Compound & Space group & System & Theory & Remark & Result \\
\hline
TiSi3O8 & P3, No. 143 & neutral O vacancy defect (Vac_O) (site 1 of 4), relative to the pure elements, supercell of 36 atoms & PBEsol & - & formation energy E_f 5.43 eV \\
Zr5In3 & Fmmm, No. 69 & (1 1 0) face, 10.2 Å thick film & r2SCAN & - & DOS near EF (about ±0.2 eV) 1.175 states/eV per atom \\
AuCu2Sn3 & P-3m1, No. 164 & Ge on the Sn site (Ge_Sn) (site 2 of 3), on 1 of 18 sublattice sites & SG4 & doubtful: it includes the strain energy of another functional's geometry & substitution energy 0.43 eV \\
Ca2Zn7Al & P-4m2 & Sc substituting for Ca, 1 in 8 & rev-vdW-DF2 & doubtful: it includes the strain energy of another functional's geometry & substitution energy 0.29 eV \\
Ca4PdAu2Ag & R-3m, No. 166 & (11-20) face, 10.1 Å thick film & PBEsol & - & DOS near EF (about ±0.2 eV) 0.602 states/eV per atom \\
PuNi3 & R-3m & - & r2SCAN & - & DOS near EF (about ±0.4 eV) 1.385 states/eV per atom; spin polarization ratio near the Fermi energy 63.19 %; highest spin moment of any atom 5.062 μB \\
LaAlGe2 & Cmcm, No. 63 & - & r2SCAN+SOC & - & DOS near EF (about ±0.2 eV) 0.344 states/eV per atom \\
Sr2Ca6Si3Ge & Pm & - & N12 & - & atomic volume 27.2 A^3/atom \\
CrIr3 & Pm-3m, No. 221 & Pt on the Cr site (Pt_Cr), 25% Pt substitution & r2SCAN+SOC & - & DOS near EF (about ±0.4 eV) 0.821 states/eV per atom; net spin magnetisation per cell 3.937 μB; highest spin moment of any atom 2.507 μB; maximum magnitude of the site-projected orbital moment 0.075 μB \\
Au3Ag & P63/mmc, No. 194 & (0001) face, 4.8 Å thick film & EAM (force field) & - & surface energy σ 0.92 J/m^2 \\
Ti3GaO6 & R3, No. 146 & - & r2SCAN & doubtful: two programs disagree under PBEsol & DOS near EF (about ±0.4 eV) 0.380 states/eV per atom; spin polarization ratio near the Fermi energy 79.78 %; highest spin moment of any atom 1.044 μB \\
Ag3CuI4 & I-42m, No. 121 & neutral Cu vacancy defect (Vac_Cu), relative to the pure elements, supercell of 32 atoms & LDA & - & formation energy E_f -0.38 eV \\